3C-SiC (F-43m) with Sn on 1.56% of the C sites (7.6×10²⁰ cm⁻³), periodic array of neutral dopants, at the undoped r2SCAN lattice, no spin-orbit coupling by HSE06 on r2SCAN geometries (remark: not checked against measurements) => calculated mean energy of the lowest impurity band in the gap (above the valence band edge) 0.62 eV, calculated bottom of the lowest impurity band in the gap (above the valence band edge) 0.52 eV, calculated top of the lowest impurity band in the gap (above the valence band edge) 1.22 eV, filling of the lowest impurity band in the gap 100 %, share on Sn of the lowest impurity band in the gap 36 %, share on Sn's neighbors of the lowest impurity band in the gap 22 %
S-doped SnO2 (P42/mnm, 3.12% of O sites substituted, 1.7×10²¹ cm⁻³), periodic array of neutral dopants, at the undoped r2SCAN lattice, site symmetry m, no spin-orbit coupling by HSE06 on r2SCAN geometries (remark: not checked against measurements; another form is close in energy, and other methods may prefer it) => calculated mean energy of the lowest impurity band in the gap (above the valence band edge) 0.19 eV, calculated bottom of the lowest impurity band in the gap (above the valence band edge) 0.08 eV, calculated top of the lowest impurity band in the gap (above the valence band edge) 0.28 eV, filling of the lowest impurity band in the gap 100 %, share on S of the lowest impurity band in the gap 23 %, share on S's neighbors of the lowest impurity band in the gap 10 %
heavily Sb-doped 4H-SiC (P6_3mc) with 2.78% substitution on the C sublattice (1.3×10²¹ cm⁻³), periodic array of neutral dopants, site beside 4 Si (hexagonal), at the undoped r2SCAN lattice, site symmetry 3m, no spin-orbit coupling by LAK on r2SCAN geometries (remark: not checked against measurements; another form is close in energy, and other methods may prefer it; the valence band edge is ill-defined) => calculated mean energy of the lowest impurity band in the gap (above the valence band edge) 0.08 eV, calculated bottom of the lowest impurity band in the gap (above the valence band edge) -0.17 eV, calculated top of the lowest impurity band in the gap (above the valence band edge) 0.70 eV, filling of the lowest impurity band in the gap 100 %, share on Sb of the lowest impurity band in the gap 30 %, share on Sb's neighbors of the lowest impurity band in the gap 12 %
3C-SiC (F-43m) containing 3.0×10²¹ cm⁻³ of substitutional Sn_C (6.25% of the C sublattice), periodic array of neutral dopants, at the undoped r2SCAN lattice, no spin-orbit coupling by r2SCAN meta-GGA (remark: not checked against measurements; the doped cell is a semimetal; the valence band edge is ill-defined) => calculated mean energy of the lowest impurity band in the gap (above the valence band edge) 0.43 eV, calculated bottom of the lowest impurity band in the gap (above the valence band edge) 0.20 eV, calculated top of the lowest impurity band in the gap (above the valence band edge) 1.04 eV, filling of the lowest impurity band in the gap 100 %, share on Sn of the lowest impurity band in the gap 35 %, share on Sn's neighbors of the lowest impurity band in the gap 22 %